When the surface reaction CoH(PF<sub>3</sub>)<sub>2</sub>_ads → CoH(PF<sub>3</sub>)_ads + PF<sub>3</sub>_ads at the Co/Si-terminated (100) surface of CoSi is calculated with harmonic transition-state theory on rev-vdW-DF2 (remark: this method missed its lab check on barriers), the log10 of the forward rate constant in s⁻¹ (200 °C) is 4.2, the log10 of the forward rate constant in s⁻¹ (300 °C) is 5.6, the log10 of the forward rate constant in s⁻¹ (400 °C) is 6.7 and the log10 of the backward rate constant in s⁻¹ (300 °C, per site at unit coverages) is 2.8.

When an O atom (bonded to 1 In, 1 Ga and 2 Zn; 2.83 Å from the defect) at interstitial H (charge +1; as a hydroxyl; nearest metals Zn at 2.3 Å, Zn at 2.3 Å, Zn at 2.5 Å, In at 2.6 Å and In at 2.7 Å) in amorphous multicomponent oxide with In, Ga and Zn cations in a mole ratio of 3:1:2 is calculated with LAK on r2SCAN geometries (remark: such values missed their lab check; a learned potential made the glass), the quadrupole coupling C_Q of ¹⁷O is -3.05 MHz.

We ran LAK + Landauer transport on B at the Σ11 (113)[1-10] STGB of Rh (fcc) (solute in interstitial positions, 8.35 per nm² of boundary area) (remark: the same calculation in r2SCAN missed its lab check on pure metals' clean boundaries; may not be converged) and found that its specific resistance added to the clean boundary's is 0.165 fΩ m², its specific resistance is 0.351 fΩ m², its mean electron reflection probability is 45.5 % and its Landauer conductance per area is 1.298 ×10¹⁵ S/m².

We ran rev-vdW-DF2//r2SCAN+rVV10 on the reaction OH* → O* + H* (decomposition of an adsorbed fragment; the group's H moves to a surface Si atom that is two bonds from its site, and its O atom bonds to a surface Si atom that is bonded to its site) at the two atoms of one dimer (Si-OH and Si-H) on otherwise unpassivated Si(001)-(2×1) (2.36 nm² slab cell) (remark: r2SCAN+rVV10 missed its lab check on barriers; a spin crossing wasn't calculated; its electronic state is in doubt) and found that its activation barrier (from the start of the path) is 1.53 eV and its reverse barrier is 1.39 eV.

When rutile TiO<sub>2</sub>–HfO<sub>2</sub> with (001) superlattice ordering (cation planes per layer: 2/1, stress-free, SG P42/mnm, axes: ideal rutile with a ≤ b, single domain, const. strain, T = 0 K) is calculated with LDA (remark: the same calculation in r2SCAN+rVV10 missed its lab check; the rutile cell can't hold a distortion that may lower it; functionals give different space groups; undoped rutile TiO2 comes out much too soft), the permittivity between fields of ±1 MV/cm (normal to the layers) is 89.3, the polarization induced by 1 MV/cm (normal to the layers) is 7.82 μC/cm² and the energy density stored at 1 MV/cm (normal to the layers) is 3.90 J/cm³.

We ran a collision-limit estimate on ωB97M-V//PBE0-D3(BJ) on the gas-phase reaction Zr(NMe2)3(NiPr2) → Zr(NMe2)3 + NiPr2 (remark: not checked against measurements) and found that its log10 of an upper bound on the high-pressure rate constant in s⁻¹ (200 °C) is -20.9, its log10 of an upper bound on the high-pressure rate constant in s⁻¹ (300 °C) is -13.7 and its log10 of an upper bound on the high-pressure rate constant in s⁻¹ (400 °C) is -8.7.

We ran HSE06 on the Al<sub>In</sub> defect in cubic In<sub>2</sub>O<sub>3</sub> (Wyckoff 8a site, 6-fold coordinated by O, mean neighbour distance 2.18 Å) (remark: the carriers may be the host's own; a charge may not be stable; the host's gap may be too narrow) and found that its transition level above valence band (+2/0) is 0.51 eV and its transition level below conduction band (+2/0) is 2.10 eV.

We ran transition-state theory on optB88-vdW//r2SCAN+rVV10 on the reaction MoCl5 → MoCl4* + Cl* at a full inhibitor layer of bis(dimethylamino)dimethylsilane (bound by SiMe2(NMe2)2 → SiC4H12N* + C2H6N*; 1.1 per nm²) on bare (100) face of TiN (1.78 nm² periodic slab, gas held at 10 Pa) (remark: not checked against measurements; from a constrained structure, not a true saddle; other bonds change too; the product can fall back, so it assumes a further step that takes 1 s; with estimated vibrations) and found that its log10 of the net rate per site in s⁻¹, ignoring competing reactions (250 °C) is 1.1, its log10 of the net rate per site in s⁻¹, ignoring competing reactions (400 °C) is 1.0 and its log10 of the net rate per site in s⁻¹, ignoring competing reactions (550 °C) is 0.9.

We ran RPBE//rev-vdW-DF2 on CH3CHCH2 adsorbed on Si-terminated tetragonal MoSi2(112) (remark: the same calculation in rev-vdW-DF2 missed its lab check) and found that its adsorption energy (negative if bound) is -0.51 eV and its formation energy (against CH4(g) and H2(g)) is 2.53 eV.

We ran ωB97M-V//ωB97X-D3(BJ) on the gas-phase ion-pair formation e⁻ + RhCp(CO)(PF3) → Rh(CO)(PF3)⁺ + Cp⁻ + e⁻ (remark: not checked against measurements) and found that its thermochemical threshold energy at 0 K is 9.56 eV.

We ran r²SCAN on oxygen interstitial in an amorphous Al<sub>2</sub>O<sub>3</sub> capacitor stack with Ru(0001) electrodes (distance to the outermost electrode plane 1.4 Å, interface 1, sheet density 10.5×10¹³ cm⁻²) (remark: one site in one model) and found that its number of Bader electrons that the electrode gains from the defect is -1.03, its length of the O atom's shortest bond, to Al is 1.71 Å and its Bader charge of the O atom is -1.34 e.

When the Ni<sub>i</sub> defect in baddeleyite-type HfO<sub>2</sub> (direction-averaged, q = +2, n<sub>def</sub> = 1e20 cm⁻³, carrier-phonon scattering not included) is calculated with PBEsol (partly with r2SCAN force constants) + T-matrix and Boltzmann transport (remark: the same calculation in r2SCAN missed its lab check on dopants that give free carriers; the defect's scattering is probably a little low; the host's anharmonic force constants fit less well than usual), the lattice thermal conductivity at 200 K is 17.3 W/(m K), the lattice thermal conductivity at 400 K is 8.57 W/(m K) and the lattice thermal conductivity at 600 K is 5.91 W/(m K).

We ran LAK + Boltzmann transport with a constant relaxation time on tetragonal CdPt<sub>2</sub>Zn (space group P4/mmm) (structure optimized with r2SCAN) (remark: the same calculation in r2SCAN missed its lab check on Hall coefficients for a constant mean free path) and found that its ordinary weak-field Hall coefficient at 295 K (negative if electron-like) (field along a) is 0.011 ×10⁻¹⁰ m³/C, its ordinary weak-field Hall coefficient at 295 K (negative if electron-like) (field along c) is 1.26 ×10⁻¹⁰ m³/C and its ordinary weak-field Hall coefficient at 295 K (negative if electron-like) (averaged over directions) is 0.427 ×10⁻¹⁰ m³/C.

We ran HSE06 ΔSCF on r2SCAN+rVV10 geometries on a C atom (in C9H23HfN3; bonded to 3 H and C; one of 3 alike) of the adsorbed product of the step O-Hf(NEtMe)3* + H → O-Hf(NEtMe)2(NMeCHMe)* + H2 (earlier: Hf(NEtMe)4 binds at O-H and loses NEtMe as HNEtMe) on α-cristobalite SiO<sub>2</sub>(101) surface with 4.9 single silanol groups per nm² (coverage = 0.61/nm2) (remark: not checked against measurements; the product may have lower forms) and found that its core-level C 1s binding-energy shift (relative to C bonded to 3 H and C in gaseous Hf(NEtMe)4) is -0.03 eV.

When gaseous S(O)H2 (name: dihydridooxosulfur) is calculated with B2GP-PLYP-D3(BJ)//ωB97X-D3(BJ) (remark: not checked against measurements), the adiabatic ionization energy is 10.05 eV, the adiabatic electron affinity (the anion is in loosely held pieces) is 0.80 eV and the anion vertical detachment energy (the anion is in loosely held pieces) is 2.99 eV.

We ran ωB97M-V//r2SCAN+rVV10 on the reaction [C5H7O2]* + RuCp2 → C5H5* + [C5H7O2]Ru(C5H5) (RuCp2 = bis(cyclopentadienyl)ruthenium) at a full inhibitor layer of acetylacetone (enol) (bound by Hacac + NH2* → C5H7O2* + NH3; 3.4 per nm²), less one molecule per cell, on amorphous Si3N4 with 4.3 NH2 and 4.3 NH per nm² (1.16 nm² cell) (remark: not checked against measurements; from a constrained structure, not a true saddle; its edge-sharing tetrahedra may be unusually reactive; one patch of a glass that a learned potential made; the slab has a lower form) and found that its transition-state energy (relative to the separated reactants) is 5.10 eV and its activation barrier (from the adsorbed state) is 5.90 eV.